Computed values

crystal & space group & theory & remark & enthalpy of formation [eV atom⁻¹] \\
\hline
rhombohedral Cl₃Ge & R3̄ & SCAN+rVV10 & - & -1.0 \\
tetragonal MgS₄SnTl₂ & I4̄2m & r2SCAN & - & -0.8 \\
VWIrNi & Pmmm & PBEsol & - & -0.3 \\
tetragonal AsBi₂Cs₄PSr₄ & I4mm & r2SCAN & - & -0.9 \\
hexagonal Nb₂ScZn₆ & P6/mmm & HSE06 & doubtful: it includes the strain energy of another functional's geometry & -0.1 \\
rhombohedral AlRu₄Ti₃ & R3̄m & HSE06 & doubtful: it includes the strain energy of another functional's geometry & -1.0 \\
tetragonal Hf₂Sb₃Sn & P4̄m2 & PBEsol & - & -0.4 \\
triclinic P₄SSe & P1̄ & LDA & doubtful: it includes the strain energy of another functional's geometry & 0.0 \\
monoclinic Au₂Cl₃IK₂ & Cm & PBEsol & - & -1.0 \\
HfGeO4 & I-4m2 & SevenNet-0 (machine-learned potential) & - & -2.5 \\
monoclinic Ca₃F₃P & P2₁/m & BLYP & doubtful: it includes the strain energy of another functional's geometry & -3.0 \\
B4N3P & Pm & r2SCAN & - & -0.6 \\
monoclinic Si₄Sr₃Y & Cm & PBEsol & - & -0.6 \\
tetragonal GeSi₃TiW & P4mm & BEEF-vdW & - & -0.2 \\
Ca4BiTeSBr & I-4m2 & r2SCAN & - & -1.8 \\
orthorhombic GeLu₂Pd₂ & Immm & MACE-MPA-0 (machine-learned potential) & - & -0.9 \\